According to DD-RSH-CAM, Ni on Hf's site in HfSiO4 in I41/amd has a distance between Ni and its nearest neighbor O in the +2 charge state of 1.88 Å, a nickel displacement from the lattice site in the +2 charge state of 0.51 Å, a distance between Ni and its nearest neighbor O in the +1 charge state of 1.89 Å, a nickel displacement from the lattice site in the +1 charge state of 0.47 Å, a distance between Ni and its nearest neighbor O in the -1 charge state of 2.03 Å and a nickel displacement from the lattice site in the -1 charge state of 0.26 Å.

At the hybrid DFT (HSE06) level, Ni on Ta's site in ferroelectric LiTaO3 in R3c shows a distance between Ni and its nearest neighbor O in the -1 charge state of 1.88 Å, a nickel displacement from the lattice site in the -1 charge state of 0.09 Å, a distance between Ni and its nearest neighbor O in the -2 charge state of 1.91 Å, a nickel displacement from the lattice site in the -2 charge state of 0.10 Å, a distance between Ni and its nearest neighbor O in the -3 charge state of 2.05 Å and a nickel displacement from the lattice site in the -3 charge state of 0.11 Å.